We ran PBE on As_Te in InGaTe2 [R-3m] (7.14% As-doped) and found that its density of states within about 0.4 eV of the Fermi energy is 0.411 states/eV per atom.
We ran r²SCAN+rVV10 on HfTi6N7 [I4/mmm] and found that its density of states within about 0.4 eV of the Fermi energy is 0.408 states/eV per atom.
We ran PBEsol on Ru3Pt [Imm2] and found that its density of states within about 0.4 eV of the Fermi energy is 1.055 states/eV per atom, its Drude plasma energy ħω_p averaged over directions is 6.370 eV and its bulk resistivity × MFP, directional mean is 5.890 10⁻¹⁶ Ω m².
When As substituting for Se (next to 3 W) in NbWSe4 [P-6m2] (1 in 16) is calculated with rev-vdW-DF2, the density of states within about 0.4 eV of the Fermi energy is 0.574 states/eV per atom.
When a sheet of ZrSnSe4 is calculated with PBEsol, the density of states within about 0.4 eV of the Fermi energy is 0.209 states/eV per atom.
When Pt substituting for Rh (4-fold site) in MgRh6As4 [P-6m2] (1 in 18) is calculated with PBE, the density of states within about 0.4 eV of the Fermi energy is 0.460 states/eV per atom.
When a 2D sheet of NbWTe4 is calculated with r²SCAN (remark: doubtful), the density of states within about 0.4 eV of the Fermi energy is 0.489 states/eV per atom.
We ran PBE on TiNb2MoN4 [P3m1] and found that its density of states within about 0.4 eV of the Fermi energy is 0.411 states/eV per atom.
We ran PBE on W2Nb2AsP3 [Fmm2] and found that its density of states within about 0.4 eV of the Fermi energy is 0.392 states/eV per atom.
We ran PBEsol on Sn_Pb in Li6PtPb2 [P-62m] (substitution level 1/6) (remark: doubtful) and found that its density of states within about 0.4 eV of the Fermi energy is 0.258 states/eV per atom.
We ran LDA on B1 aluminum arsenide and found that its density of states within about 0.4 eV of the Fermi energy is 0.375 states/eV per atom.
We ran PBE on covellite CuS [P63/mmc] and found that its density of states within about 0.4 eV of the Fermi energy is 0.307 states/eV per atom.
We ran r²SCAN on neutral He_i in HfZrCN [R3m] (supercell size: 28 atoms) and found that its density of states within about 0.4 eV of the Fermi energy is 0.227 states/eV per atom.
We ran SCAN on Ti3Hf2C2N3 [Cm] and found that its density of states within about 0.4 eV of the Fermi energy is 0.294 states/eV per atom.
When Ag_Cu (site 1 of 3) in AlCu [P-1] (10% Ag-doped) is calculated with PBE, the density of states within about 0.4 eV of the Fermi energy is 0.215 states/eV per atom.
We ran r²SCAN+rVV10 on Sb substituting for Ge in LiAlGe [F-43m] (1 in 16) and found that its density of states within about 0.4 eV of the Fermi energy is 0.092 states/eV per atom.
When L11 PtCu [R-3m] is calculated with LAK, the density of states within about 0.4 eV of the Fermi energy is 0.464 states/eV per atom.
We ran r²SCAN on Hf2ZrTaO8 [Amm2] (remark: doubtful) and found that its density of states within about 0.4 eV of the Fermi energy is 0.321 states/eV per atom.
When Hf_Ti in TiH (titanium monohydride) [Fm-3m] (substitution level 1/16) is calculated with r²SCAN, the density of states within about 0.4 eV of the Fermi energy is 0.747 states/eV per atom.
When Zr_Er in ErYFe4 [F-43m] (substitution level 1/4) is calculated with PBE, the density of states within about 0.4 eV of the Fermi energy is 1.429 states/eV per atom, the degree of spin polarisation around EF is -43.62 %, the total magnetization of the cell is 33.69 Bohr magnetons and the largest local magnetic moment (spin contribution) is 2.446 Bohr magnetons.
We ran PBEsol on Ge_Al in TiNbRu4Al2 [R-3m] (substitution level 1/8) (remark: doubtful) and found that its density of states within about 0.4 eV of the Fermi energy is 0.375 states/eV per atom.
When a neutral Cu-on-Y antisite in Y2AuCuSb4 [P-4m2] (32-atom cell) is calculated with PW91, the density of states within about 0.4 eV of the Fermi energy is 0.342 states/eV per atom.
We ran LDA on Ga_Sn (next to 2 C and 2 Ge) in SnSi2CGe2 [P1] (substitution level 1/6) and found that its density of states within about 0.4 eV of the Fermi energy is 0.132 states/eV per atom.
When D019 MoCo3 is calculated with r²SCAN+rVV10, the density of states within about 0.4 eV of the Fermi energy is 0.696 states/eV per atom, the degree of spin polarisation around EF is 4.05 % and the largest local magnetic moment (spin contribution) is 0.810 Bohr magnetons.
We ran PW91 on fluorite-type Al2Cu and found that its density of states within about 0.4 eV of the Fermi energy is 0.297 states/eV per atom.
We ran rev-vdW-DF2 on neutral Mo_Ta in TaMoSe2Te2 [P-6m2] (supercell size: 24 atoms) (remark: doubtful) and found that its density of states within about 0.4 eV of the Fermi energy is 0.414 states/eV per atom.
When CuGaS2 (copper gallium sulfide) [Cm] (at a (10-10) biaxial strain of -1%) is calculated with PBE, the density of states within about 0.4 eV of the Fermi energy is 0.165 states/eV per atom.
When MoSi2C3 [P3m1] is calculated with PBEsol, the density of states within about 0.4 eV of the Fermi energy is 0.335 states/eV per atom.
When Ta_W in alpha-tungsten monoboride [I4_1/amd] (5% Ta-doped) is calculated with LDA, the density of states within about 0.4 eV of the Fermi energy is 0.302 states/eV per atom.
We ran PBE+rVV10L on TaGe2 (tantalum digermanide) [P6_222] and found that its density of states within about 0.4 eV of the Fermi energy is 0.337 states/eV per atom.
When HfZr2TiN4 [P4/mmm] is calculated with r²SCAN+rVV10, the density of states within about 0.4 eV of the Fermi energy is 0.371 states/eV per atom.
When O_F (5-fold site) in CsAgF3 perovskite [I4/mcm] (8.33% O-doped) is calculated with optB86b-vdW, the density of states within about 0.4 eV of the Fermi energy is 0.388 states/eV per atom.